Calculated properties

We ran r²SCAN with HSE06 band edges on a K_Ba center in Pt₂BaS₃ in P4₁2₁2 (at the chemical potential limit most favorable to the defect) and found that its defect formation energy with EF halfway between the VBM and CBM is -0.04 eV.
We ran r2SCAN meta-GGA on the (100) surface of LaCrAsO in P4/nmm (ending in LaCrAsO over LaCrAsO) and found that its directionally averaged tensile surface stress is -0.5 N/m.
When a V_Ti center in anatase TiO₂ (at the chemical potential limit most favorable to the defect) is calculated with r²SCAN with HSE06 band edges (remark: further charges may be stable), the defect formation energy with EF halfway between the VBM and CBM is 5.22 eV.
We ran HSE06 hybrid DFT on TiBr₂(10-11) in P-3m1 (top layer Br, then Ti, from the bulk band edges) and found that its electron affinity is 3.4 eV.
When SbAs2 in C2/m is calculated with r²SCAN+rVV10, the area-normalized exfoliation energy is 19.6 meV Å⁻², the layer exfoliation energy (ΔE_exf) is 132 meV per atom, the exfoliation energy E_exf with the layer frozen at its bulk geometry is 31.0 meV Å⁻² and the depth of the monolayer valence band maximum below the vacuum level is 4.79 eV.
We ran HSE06 hybrid DFT on V_O–Mg_Cu in Cu₂O in Pn-3m (remark: the host may rearrange around Mg_Cu(-1)) and found that its complex binding energy (Mg_Cu⁻ + V_O⁰ ⇌ (Mg_Cu-V_O)⁻, energy released on pairing) is 0.40 eV.
We ran r2SCAN meta-GGA on Al₉Ni₂Sr(11-20) in P6/mmm (top layer half a layer of Al, then 2 Al and SrNi₂Al₃) and found that its shift of the outer Al atoms toward the vacuum, relative to the slab midplane is 0.08 angstrom.
We ran r²SCAN+rVV10 with HSE06 band edges on a V_Te center in LiRb₅O₂Te in P4/mmm (remark: further charges may be stable) and found that its luminescence band width at room temperature for capture of an electron by the defect with charge +2 is 0.38 eV.
When the dilute limit of Ni doping in β-brass (ZnCu) is calculated with r2SCAN meta-GGA (remark: it replaces Cu; with a chemical potential of -0.04 eV for the replaced atom), the impurity solution energy relative to its pure element is -0.26 eV.
We ran r²SCAN with HSE06 band edges on Sb on Ge's site in Dy3AgGeS7 in P63 and found that its emission FWHM at room temperature for hole capture in charge state 0 is 0.40 eV.
We ran r2SCAN meta-GGA on SnZnY(0001) in P6₃/mmc (top layer half a layer of Y, then Sn) and found that its work function Φ is 2.2 eV.
When AlAg₂F₆(011) in P2₁/c (top layer F, then AgF, F and AgF₂) is calculated with r2SCAN meta-GGA, the directionally averaged tensile surface stress is 0.1 N/m.
We ran HSE06 hybrid DFT on Ca₂Sr₂SbAsO(210) in I4mm (top layer Ca2Sr2SbAsO, then Ca2Sr2SbAsO, from the bulk band edges) and found that its electron affinity is 2.0 eV.
We ran r²SCAN+rVV10 on a self-localized hole in C₄H₆N₈S₂ in P2₁/c and found that its self-trapping energy EST is 0.33 eV, its trap level above the valence band edge is 0.68 eV, its lattice distortion energy is 0.35 eV and its migration barrier is 0.07 eV.
We ran r2SCAN meta-GGA on AlHg₂AgS₄(101) in I-42m (top layer half a layer of Ag, then S, from the bulk band edges) and found that its VBM depth below vacuum is 6.1 eV.
We ran r²SCAN with HSE06 band edges on a N_O center in Zn₂BaO₃ in Immm (Wyckoff 4j, x = 0.5, y = 0, z = 0.21) (remark: further charges may be stable) and found that its unpaired-spin count for q = +3 is 2, its unpaired-spin count for q = +1 is 2, its unpaired-spin count for q = 0 is 1 and its unpaired-spin count for q = -1 is 0.00.
When a neutral V_O center in rhombohedral GaLaO₃ (O-rich limit) is calculated with r2SCAN meta-GGA, the E_f (unrelaxed) is 5.80 eV and the change in net magnetic moment is 0.0 μ_B.
When Zn vacancy in Zn2TiO4 in P4322 (site 4a at 0 0.24 0, in the growth that favours it most) is calculated with r²SCAN with HSE06 band edges, the formation energy at the VBM for charge state +3 is 1.24 eV, the formation energy at the VBM for charge state +2 is 1.75 eV, the formation energy at the VBM for charge state +1 is 2.54 eV and the formation energy at the VBM for charge state -2 is 5.23 eV.
We ran r2SCAN meta-GGA on Ga₂NiZr(100) in I4mm (top layer ZrNi, then 2 Zr) and found that its directionally averaged tensile surface stress is 1.8 N/m.
We ran HSE06 hybrid DFT on the (110) surface of Mg3HgSe4 in P-43m (ending in MgHgSe2 over Mg2Se2, from the bulk band edges) and found that its VBM depth below vacuum is 6.8 eV.
When C₂H₂₀CuLi₂N₆O₂₂P₆(001) in P-1 (top layer H (out of LiH), then HN (out of HNO), H (out of CH), N, C (out of CH), O (out of HNO), H, Li (out of LiH) and HN) is calculated with r²SCAN+rVV10, the energy of occupied surface states above the valence band maximum is 0.15 eV and the directionally averaged tensile surface stress is -0.2 N/m.
We ran r2SCAN meta-GGA on the (001) surface of La5B2N6 in C2/m (ending in half a plane of La over N) and found that its work function Φ is 1.3 eV.
When V_N–Ge_Ga in wurtzite GaN in P6₃mc is calculated with r2SCAN meta-GGA, the complex binding energy (Ge_Ga⁺ + V_N⁺ ⇌ (Ge_Ga-V_N)²⁺, energy released on pairing) is -0.50 eV, the complex binding energy (Ge_Ga⁺ + V_N⁰ ⇌ (Ge_Ga-V_N)⁺, energy released on pairing) is 0.38 eV and the complex binding energy (Ge_Ga⁺ + V_N⁻ ⇌ (Ge_Ga-V_N)⁰, energy released on pairing) is 1.08 eV.
We ran r²SCAN with HSE06 band edges on an O_F center in CuBaSF in P4/nmm (at the chemical potential limit most favorable to the defect) and found that its defect formation energy with EF halfway between the VBM and CBM is 0.37 eV.
When Ni₅Ba₆O₁₅ in R32 is calculated with r²SCAN+U, the net magnetic moment μ is 0.1 μ_B/atom.
We ran r²SCAN+U on MgNi₄O₉ in P2/c and found that its saturation magnetic polarisation Js is 0.53 T.
When an Oᵢ center in Nb₃CuO₈ in P2₁/c is calculated with r²SCAN with HSE06 band edges (remark: further charges may be stable), the unpaired-spin count for q = -1 is 1 and the unpaired-spin count for q = -2 is 0.00.
When Mg on Zr's site next to interstitial H in monoclinic ZrO2 in P21/c is calculated with HSE06 hybrid DFT, the total magnetization for charge state q = -1 is 0 μ_B and the total magnetization for charge state q = -3 is 0 μ_B.
We ran r2SCAN meta-GGA on Ru₂Ba₃O₇(103) in I4/mmm (top layer half a layer of O, then Ba) and found that its work function Φ is 2.3 eV.
When an O_N center in NaPO₃NH₃ in P6₃ (Δμ from equilibrium with the host's decomposition products) is calculated with r²SCAN with HSE06 band edges, the defect formation energy with EF halfway between the VBM and CBM is 1.58 eV.
We ran HSE06 hybrid DFT on SnGeS₃(110) in P2₁/c (top layer Sn, then S, from the bulk band edges) and found that its VBM depth below vacuum is 5.4 eV.
We ran DD-RSH-CAM on a V_S center in In₃YS₆ in P2₁/m (Wyck. 2e, frac. coords [0.1, 0.25, 0.45]) (remark: further charges may be stable) and found that its ε(0/2+) − Ev is 1.43 eV and its Ec − ε(0/2+) is 0.73 eV.